r²SCAN predicts that the CdGePAs(010) surface [#9] (film 12.4 angstroms in thickness) has a conduction band minimum below the vacuum level of 4.41 eV. LDA predicts that BaSr2IrO6 [C2/m] (remark: doubtful: it includes the strain energy of another functional's geometry) has a formation energy of -2.43 eV atom⁻¹. r2SCAN-L gives C49-TiSi2 a near-Fermi-level density of states (DOS, window half-width ≈ 0.4 eV) of 0.286 states/eV per atom. HSE06 gives the VNb2HfN4(11-20) surface [#156] (film 5.9 angstroms in thickness) a vacuum work function of 3.72 eV. HSE06 gives Al_Sn in BiSnAu [#156] (1 in every 9 substituted) (remark: doubtful: it includes the strain energy of another functional's geometry) a substitution energy E_sub of 0.06 eV. r²SCAN gives Ta4InC3 [P63/mmc] a formation energy of -0.64 eV atom⁻¹. r2SCAN+SOC gives the AgScSe2(010) surface [#19] (film 9.8 angstroms in thickness) a conduction band minimum below the vacuum level of 4.32 eV. PBEsol gives Y3Se [C2/m] a near-Fermi-level density of states (DOS, window half-width ≈ 0.4 eV) of 1.200 states/eV per atom. r²SCAN predicts that v_Ta^{0} in TaZr3C2N2 [#166] (32-atom supercell) has an average nearest-neighbor outward relaxation at the defect site of 0.090 Å and a maximum change in position of a host atom of 0.092 Å. r²SCAN predicts that Va_C^{0} in VZr2CN2 [#156] (24-atom supercell) (remark: doubtful) has an average nearest-neighbor outward relaxation at the defect site of 0.112 Å and a maximum change in position of a host atom of 0.184 Å. WC predicts that the Na3H2I(010) surface [#71] (film 9.4 angstroms in thickness) has a calculated energy band gap of 3.78 eV. r²SCAN gives Sr2AgPdNi7Au [P-6m2] a magnetic moment per atom of 0.32 μB per atom. r2SCAN-L gives F substituting for O (next to 5 Li and 1 Ru) in Li3RuO4 [P2/c] (1 in 16) a total spin magnetic moment of the cell of 1 Bohr magnetons and a max. atomic spin moment ms of 1.861 Bohr magnetons. HSE06 gives the (010) surface of PtPd5GeSi2 [Amm2] (5.6 Å film) (remark: doubtful: it includes the strain energy of another functional's geometry) a specific surface energy of 1.49 J/m^2. PBEsol gives Rh3NiCo4Ru4 [#42] a near-Fermi-level density of states (DOS, window half-width ≈ 0.4 eV) of 1.329 states/eV per atom, a spin polarization near EF of -14.03 %, a max. atomic spin moment ms of 1.453 Bohr magnetons and a mixing energy relative to RuCoNi and RuCoRh in the Pmm2 structure of 4.377 meV/atom. HSE06 gives the AuMoZr2(110) surface [#123] (film 9.6 angstroms in thickness) a near-Fermi-level density of states (DOS, window half-width ≈ 0.2 eV) of 0.585 states/eV per atom. PET-MAD-S 1.6 (machine-learned potential) predicts that v_Ag^{0} in AgPd4Sr [#216] (vs. pure elements, 24 atoms/cell) has a formation enthalpy of 1.06 eV. LDA gives a sheet of GeBi2Se4 [R-3m] (1 layer) an ionisation energy of 5.81 eV. PBEsol gives a 2D sheet of In4S2Se3Te (remark: doubtful) an ionisation energy of 5.77 eV. HSE06 gives v_Ta^{0} (site 4 of 5) in MoWTa14 [#123] (vs. pure elements, 32 atoms/cell) (remark: doubtful: it includes the strain energy of another functional's geometry) a formation enthalpy of 3.55 eV. HSEsol predicts that a (110) film of V2MoMn (about 8 Å thick) has a vacuum work function of 4.86 eV. PET-OMAD-S (machine-learned potential) gives Ba_i^{0} in Sr15Ba [#123] (Sr-rich limit, 32-atom supercell) a formation enthalpy of 1.75 eV. r2SCAN+rVV10 gives a 2D sheet of Bi2SSe2 [#160] (N = 3 layers) a directionally averaged hole effective mass (harmonic mean) of 6.075 mₑ. PBEsol gives Mo4V5 [#139] (remark: without LO-TO splitting) a maximum zone-center phonon frequency (no LO-TO splitting) of 289 cm^-1.